First-principles data

adsorbate-free ZrN(100), ordered monolayer of the amine C4H11N (R-NH2 → RNH2*, R = butyl), surface density 3.82 molecules per nm², 2 in each cell / optB88-vdW on rev-vdW-DF2 geometries (remark: not checked against measurements; noisy by about 0.05 eV) / bare-substrate work function: 2.70 eV
wurtzite zinc(II) oxide, interstitial Li next to O-site N, most stable configuration of each charge state / HSE06 (remark: not checked against measurements) / transition level ε(+1/0) measured from the VBM: 0.83 eV / pressure coefficient of the (+1/0) transition level relative to the valence band maximum: -11 meV/GPa / d(EC − ET)/dp, +1/0 level: 27 meV/GPa
carbon-doped oxide (SiCOH) with one CH3 per Si (amorphous Si22C22O33H66 model), one NO molecule, bottleneck geometry for a single cell: centre to nearest atom of the empty glass 1.91 Å, shortest guest–glass separation O···H 2.50 Å / r2SCAN on r2SCAN+rVV10 geometries (remark: not checked against measurements; the glass is a bond-switching model; the search can miss sites where the gas takes an electron or reacts; the top is approximate, as no saddle converged) / permeation activation energy EP (maximum along the most favorable pathway through the glass, measured from the free gas): 0.17 eV / diffusion barrier (highest point on the lowest-barrier path through the glass, relative to the lowest-energy site): 0.26 eV
Si/Re(0001) (single adatom) / transition-state theory on PBEsol with r2SCAN+rVV10's prefactor (remark: the same calculation in r2SCAN+rVV10 missed its lab check on barriers) / rate constant k_hop(25 °C) per path, easiest direction: 6.9e+08 s⁻¹ / rate constant k_hop(100 °C) per path, easiest direction: 3.9e+09 s⁻¹ / rate constant k_hop(250 °C) per path, easiest direction: 2.9e+10 s⁻¹ / rate constant k_hop(400 °C) per path, easiest direction: 8.7e+10 s⁻¹
the third transition state in the aqueous cleavage of the Si-O bond of Si(NH2)2(OH)-OSiH3 (a cluster model of silicon oxynitride) by H3PO4 with H3O⁺, 3 further explicit waters, etchant at 1 mol/L, its parts already together, associative path; at this point: H transfer / ωB97M-V/SMD//B3LYP-D4 / Wiberg bond index of the Si–O bond to the leaving group: 0.74 / net atomic charge of the silicon centre from intrinsic atomic orbitals: 1.85 e / leaving O atom charge (IAO): -1.01 e
3C-gallium(III) phosphide, Ga-site Zn next to Ga-site Mg, charge -1, spin 1/2, about Cs symmetry, nucleus: Mg with 4 P at 2.45 to 2.52 Å, part of the defect, 2.52 Å from the atom with the most spin / r2SCAN on HSE06 geometries (remark: probably depends on the cell's size; the isotropic part lacks core polarization) / ²⁵Mg isotropic hyperfine coupling constant: 0.42 MHz / anisotropic ²⁵Mg hyperfine coupling constant b (A∥ = a + 2b): -1.06 MHz
bare NiSi(010), in the setting Pnma, whose b is the shortest axis, C atom (bonded to H and 2 C, and to Si of the surface; one of 3 alike) of intact adsorbed aniline, coverage 0.89 per nm² / PBEsol ΔSCF on r2SCAN+rVV10 geometries (remark: not checked against measurements; the thin slab distorts; the surface is metastable, as it has a lower form) / core-level C 1s binding-energy shift (relative to C bonded to H and 2 C in gaseous aniline, a mean over 3 such atoms, after adding the adsorbate-free surface's work function): -0.43 eV
aqueous cleavage of the Si-O bond of Si(CH3)2-O in the ring Si(CH3)2O(SiH2O) (a cluster model of a low-k organosilicate) by H3PO4, 1 M etchant, 3 more waters treated explicitly, associative channel / ωB97M-V/C-PCM//B3LYP-D4 (remark: this method missed its lab check) / ΔG(separated reactants → reactant complex) at 25 °C: 29.4 kJ mol⁻¹ / activation free energy from the separated reactants to the first transition state (Si–O bond formation) at 25 °C: 29.8 kJ mol⁻¹ / ΔG(INT1, adduct) at 25 °C relative to separated reactants: 28.1 kJ mol⁻¹ / relative free energy at 25 °C of the adduct formed as the second intermediate, with the sum of the isolated reactants set to zero: 51.3 kJ mol⁻¹ / TS3 free energy vs. free reactants (Si-O bond rupture, 25 °C): 56.2 kJ mol⁻¹ / relative free energy of the product complex (PC) at 25 °C, with the sum of the isolated reactants set to zero: -93.3 kJ mol⁻¹
bare monoclinic-phase ZrO2 (001) substrate, surface Zr atom (bonded to 5 O, and to O of the adsorbate; 1.2 Å below the adsorbate-free surface's top heavy atom; one of 2 alike) beside reacted MoO2Cl2 (split into ClMoO2 (on O and Zr) and Cl (on Zr)), surface coverage 0.93 nm⁻² / r2SCAN on r2SCAN+rVV10 geometries (remark: the surface is metastable, as it has a lower form; other products may be lower) / ground-state partial charge on Zr from Bader analysis: 2.63 e / Bader charge on core-ionised Zr, counting the hole's positive charge: 2.71 e / spread of the Zr 3d5/2 initial-state shifts across like atoms (highest minus lowest): 0.14 eV
bare rutile SnO2(110), ordered monolayer of the phosphonic acid C12H27O3P (R-PO(OH)2 → RPO3H* + H*, R = dodecyl, H* on a surface anion), 2.33 molecules per nm², 1 per cell / BEEF-vdW on rev-vdW-DF2 geometries (remark: this kind of calculation missed its lab check; sensitive to the slab's thickness; such changes were mostly too negative; protons moved, so the layer isn't quite the equation's product) / WF shift vs. uncoated substrate (flat-band vacuum-level step): -1.16 eV
a-InGaZnO (In:Ga:Zn = 3:1:2), Ga atom (neighbours O at 1.85, 1.86, 1.87 and 1.87 Å; nearest metal In at 3.03 Å; 4.89 Å from the defect) at an O vacancy holding one H (charge 0; as H on metal; the missing O was bonded to 2 In and 1 Ga; nearest metals Ga at 1.8 Å, In at 2.4 Å, In at 2.5 Å, Ga at 3.1 Å and Zn at 3.2 Å) / HSE06 on r2SCAN geometries (remark: a learned potential made the glass; it may ionize in a larger cell; this form is never the stable one in HSE06) / s-projected atomic spin population (PAW sphere): 0.005 electrons / p spin population ρp inside the atom's PAW sphere: 0.004 electrons / d-orbital spin population in the atom's PAW sphere: 0.001 electrons
Al (aluminum) (Fm-3m, cubic), Co_Al-N_i pair, pair at 1.96 Å in a cell of 108 lattice sites, no bridging host atoms, 3 Al in the first shell of N / r²SCAN / minimum N-Al distance: 1.84 Å
SiH4 adsorbed on silicon-terminated RhSi(011) with the MnP structure (lattice axes b < a < c) and a precoverage of 12.6 Si per nm², simulation cell of 1.58 nm² in the surface plane / rev-vdW-DF2 (remark: this method missed its lab check on clean surfaces; the search may have missed a lower arrangement of the layer) / adsorption energy, with more negative values meaning stronger binding: -0.26 eV
the reaction Ti(CH3)Cl3* + H* → Ti(CH3)Cl2* + HCl* on Si/Ti-terminated Ti5Si3(0001) / harmonic transition-state theory on rev-vdW-DF2 (remark: this method missed its lab check on barriers; the program warned about an electronic state; probably too high; no saddle, and the path may rise further) / log10 of the forward reaction rate per site in s⁻¹ at unit coverages and 200 °C: -21.4 / log10 of the forward reaction rate per site in s⁻¹ at unit coverages and 300 °C: -15.4 / log10 of the forward reaction rate per site in s⁻¹ at unit coverages and 400 °C: -11.1 / log10(k_rev/s⁻¹) at 300 °C, per site at unit coverages: -1.6
As DB (AsGaIn back-bonded) near Al2O3/In0.5Ga0.5As(001) with As termination, 1.4 Å into the In0.5Ga0.5As from interface 2, the lower As-terminated (001) face of In0.5Ga0.5As against Al2O3, total charge 0, reaction: As-H → H in one of that atom's back bonds / RPBE (remark: one path at one site in one model; the bonds that change differ from those named; not checked against measurements) / reverse activation energy: 1.22 eV
TiFI3 + HF → TiF2I2 + HI (gas-phase protonolysis) / transition-state theory with Eckart tunneling on ωB97M-V//ωB97X-D3(BJ) (remark: this method missed its lab check on rates) / log₁₀ reaction probability per collision (100 °C, high-pressure limit): -7.9 / log₁₀ reaction probability per collision (200 °C, high-pressure limit): -6.9 / log₁₀ reaction probability per collision (300 °C, high-pressure limit): -6.3 / log₁₀ reaction probability per collision (400 °C, high-pressure limit): -5.8
diamond cubic silicon (Fd-3m, cubic), interstitial Li next to a lattice vacancy, charge +1, spin 1, about C3v symmetry, nucleus: Si with 4 Si at 2.36 to 2.37 Å, 3.69 Å from the atom with the most spin, mean of 3 alike / r2SCAN on HSE06 geometries (remark: the isotropic part lacks core polarization) / ²⁹Si a_iso: -12.2 MHz / ²⁹Si dipolar hyperfine coupling T (A∥ = a_iso + 2T): -2.54 MHz
ceria (cerium dioxide), Ce-site La / r2SCAN with HSE06 band edges (remark: less sure for a partly filled d or f shell; r2SCAN misplaces the host's 4f levels; the host's gap may be too narrow; this method missed its lab check) / transition level ε(+1/-1) measured from the VBM: 0.79 eV / transition level ε(+1/-1) measured down from the CBM: 2.84 eV
ZB gallium(III) arsenide, Ga-site Pd, total magnetization (μB): 2 for q = +1, 3 for q = 0 / r²SCAN (remark: the spin is unsure) / mass-weighted displacement ΔQ between charge states +1 and 0: 1.39 amu^½ Å / maximum ionic displacement between the +1 and 0 charge states: 0.05 Å
a-InGaZnO (In:Ga:Zn = 10:1:1), O atom (of a hydroxyl; neighbours In at 2.17 Å (which has 6 O), In at 2.27 Å (5 O), Zn at 2.34 Å (5 O); H at 0.986 Å; 0.99 Å from the defect) at interstitial H (charge -1; as a hydroxyl; nearest metals Ga at 2.4 Å, In at 2.6 Å, In at 2.7 Å, In at 2.7 Å and In at 3.2 Å) / r2SCAN ΔSCF (remark: a learned potential made the glass; metals trap two of the electrons, and in HSE06 such forms are almost never as stable as charge +1; includes a lasting rearrangement of the glass; without the cell's charged background, about 0.2 eV higher per unit of positive charge) / O 1s core-level shift (CLS) from the mean O binding energy in the pristine film: 1.03 eV
Ta monomer at an A step (square microfacet) on Cu(111) / transition-state theory on r2SCAN+rVV10 (remark: this method missed its lab check on barriers; the adatom is metastable, as it's lower once it enters or rearranges the surface; functionals disagree on its spin) / downhill hop rate across the step edge, per path, 25 °C: 1.5e-06 s⁻¹ / downhill hop rate across the step edge, per path, 100 °C: 0.0068 s⁻¹ / downhill hop rate across the step edge, per path, 250 °C: 100 s⁻¹ / downhill hop rate across the step edge, per path, 400 °C: 20000 s⁻¹
V-doped SiGe (F-43m, 7.3×10²⁰ cm⁻³, 3.12% of Ge sites substituted), long-range-ordered alloy, regularly spaced neutral dopants, constrained to the pristine r2SCAN cell, no SO coupling / LAK on r2SCAN geometries (remark: not checked against measurements) / free-hole-to-acceptor ratio p/NA: 1
fluorinated monoclinic HfO2(-111), with 18.3 F per nm², reaction Hf(C2H5)* + F* + Zn(C2H5)2(g) → Hf(C2H5)2* + ZnF(C2H5)(g) at a top Hf atom (originally bonded to 6 F; already out on the surface, 6.3 Å from its lattice site), in a rebuilt form of the surface, 1.31 nm² cell / r2SCAN+rVV10 (remark: not checked against measurements; the surface has many rebuilt forms, and lower ones may exist; the surface is metastable, as it has a lower form) / reaction energy ΔE for taking up the ligand: 1.20 eV
4H-silicon carbide (P63mc, hexagonal), interstitial O next to Si-site Al, 4H polytype, charge +1, on the Si site with 4 C at 1.88 to 1.89 Å and the C site with 4 Si at 1.88 to 1.90 Å, atom: Al with 1 O at 1.91 Å and 3 C at 1.91 to 1.97 Å, part of the defect / r²SCAN / ground-state q_Bader(Al): 2.31 e